{"compound": "Ca4MgGa3", "space_group": "P4/mmm", "system": "Al substituting for Ga (site 1 of 3), 1 in 12", "method": "LDA", "D(E) averaged from about 0.4 eV below to about 0.4 eV above EF [states/eV per atom]": 0.504}
{"compound": "NbNi2Al3", "space_group": "P4/mmm, tetragonal", "method": "PBEsol", "D(E) averaged from about 0.4 eV below to about 0.4 eV above EF [states/eV per atom]": 0.412}
{"compound": "InSb4Te7", "space_group": "P-3m1, trigonal", "method": "rev-vdW-DF2", "D(E) averaged from about 0.4 eV below to about 0.4 eV above EF [states/eV per atom]": 0.281}
{"compound": "La2Sc2In2O", "space_group": "I4/mmm, tetragonal", "method": "LDA", "D(E) averaged from about 0.4 eV below to about 0.4 eV above EF [states/eV per atom]": 0.683}
{"compound": "HfPdGe", "space_group": "P63mc", "system": "Sn substituting for Ge, 1 in 12", "method": "LDA", "D(E) averaged from about 0.4 eV below to about 0.4 eV above EF [states/eV per atom]": 0.263}
{"compound": "Nb2WMo", "space_group": "P4/mmm", "system": "neutral Nb-on-W antisite, 32-atom cell", "method": "r2SCAN", "D(E) averaged from about 0.4 eV below to about 0.4 eV above EF [states/eV per atom]": 0.694}
{"compound": "Pd4Au3Al", "space_group": "I4/mmm, tetragonal", "system": "neutral vacant Au site (next to 4 Au and 8 Pd), periodic cell with 32 atoms", "method": "OFR2", "D(E) averaged from about 0.4 eV below to about 0.4 eV above EF [states/eV per atom]": 0.425}
{"compound": "HfRhAl", "space_group": "Pnma, orthorhombic", "method": "r2SCAN+SOC", "D(E) averaged from about 0.4 eV below to about 0.4 eV above EF [states/eV per atom]": 0.462}
{"compound": "Ta5Ti3C8", "space_group": "R3m, rhombohedral", "system": "Si substitutional on C (site 8 of 8), dopant: Si, 4.17%", "method": "HSE06", "D(E) averaged from about 0.4 eV below to about 0.4 eV above EF [states/eV per atom]": 0.241}
{"compound": "La4BiAsSe2", "space_group": "P2/m, monoclinic", "method": "PBEsol", "D(E) averaged from about 0.4 eV below to about 0.4 eV above EF [states/eV per atom]": 0.449}
{"compound": "Sc8P3S4O", "space_group": "R-3m, rhombohedral", "system": "As substitutional on P, on 1 of 6 sublattice sites", "method": "r2SCAN", "D(E) averaged from about 0.4 eV below to about 0.4 eV above EF [states/eV per atom]": 0.400}
{"compound": "Nb2C", "space_group": "Pnma", "method": "r2SCAN", "D(E) averaged from about 0.4 eV below to about 0.4 eV above EF [states/eV per atom]": 0.366}
{"compound": "La5Ge2Te", "space_group": "Fmmm", "system": "Al substituting for Ge (site 2 of 2), 1 in 8", "method": "LDA", "D(E) averaged from about 0.4 eV below to about 0.4 eV above EF [states/eV per atom]": 1.109}
{"compound": "HfZn3Ga3", "space_group": "R-3m, rhombohedral", "method": "HSE06", "D(E) averaged from about 0.4 eV below to about 0.4 eV above EF [states/eV per atom]": 0.234, "Hill-averaged shear modulus GH [GPa]": 49.72, "Young's modulus (Voigt–Reuss–Hill average) [GPa]": 123.9, "elastic constant C11 [GPa]": 177.1, "elastic constant C12 [GPa]": 53.65, "elastic constant C13 [GPa]": 31.45}
{"compound": "Ta2Pt2SiGe", "space_group": "Pmn2_1, orthorhombic", "method": "PBEsol", "D(E) averaged from about 0.4 eV below to about 0.4 eV above EF [states/eV per atom]": 0.540, "energy relative to the composition-weighted average of TaPtSi and TaPtGe in their Pnma forms [meV atom⁻¹]": 1.913}
{"compound": "IrCo6Ni", "space_group": "P-6m2, hexagonal", "system": "neutral vacant Co site (site 2 of 2), periodic cell with 24 atoms", "method": "r2SCAN+rVV10", "D(E) averaged from about 0.4 eV below to about 0.4 eV above EF [states/eV per atom]": 0.828, "spin polarization P close to the Fermi level [%]": -58.39, "total magnetization of the cell [μB]": 35.44, "largest on-site spin moment [μB]": 1.989}
{"compound": "Sc6S5", "space_group": "C2/m, monoclinic", "method": "HISS", "D(E) averaged from about 0.4 eV below to about 0.4 eV above EF [states/eV per atom]": 0.400}
{"compound": "TaW4N5", "space_group": "P-6m2, hexagonal", "method": "HSE06", "remark": "doubtful: the cell's symmetry or starting geometry may have kept it from a lower structure", "D(E) averaged from about 0.4 eV below to about 0.4 eV above EF [states/eV per atom]": 0.362}
{"compound": "Tl2VF6", "space_group": "Fm-3m, cubic", "method": "r2SCAN+rVV10", "remark": "doubtful: the run may have ended in a false, metastable or unconverged electronic or spin state", "D(E) averaged from about 0.4 eV below to about 0.4 eV above EF [states/eV per atom]": 0.461}
{"compound": "Hf2TiSiGe", "space_group": "Cm", "method": "HSE06", "D(E) averaged from about 0.4 eV below to about 0.4 eV above EF [states/eV per atom]": 0.432, "energy relative to the composition-weighted average of Hf2TiSi2 and Hf2TiGe2 in their C2/m forms [meV atom⁻¹]": 0.792}
{"compound": "HfAuAl", "space_group": "P31m", "system": "neutral He interstitial, 27-atom cell", "method": "MS-PBEl", "D(E) averaged from about 0.4 eV below to about 0.4 eV above EF [states/eV per atom]": 0.408}
{"compound": "La3Pd2CuIn3", "space_group": "P31m", "system": "neutral Pd-on-In antisite, 27-atom cell", "method": "HSE06", "D(E) averaged from about 0.4 eV below to about 0.4 eV above EF [states/eV per atom]": 0.495}
{"compound": "Mg6Ga5N", "space_group": "R-3c, rhombohedral", "system": "Al substitutional on Ga (10-fold site), on 1 of 10 sublattice sites", "method": "PBEsol", "D(E) averaged from about 0.4 eV below to about 0.4 eV above EF [states/eV per atom]": 0.283}
{"compound": "Hf4TaNb2C7", "space_group": "Cm, monoclinic", "method": "WC", "D(E) averaged from about 0.4 eV below to about 0.4 eV above EF [states/eV per atom]": 0.270}